Formula; Space group; System; Method; Remark; Calculated VBM–CBM gap [eV]
Rb2NiSb2; Cmcm; -; PBEsol; doubtful: the gap is so narrow that the bands may be crossed or inverted; 0.10
monoclinic potassium chloride KCl₂; No. 12; (010) slab, slab thickness = 8.6 Å; HSE06; -; 3.58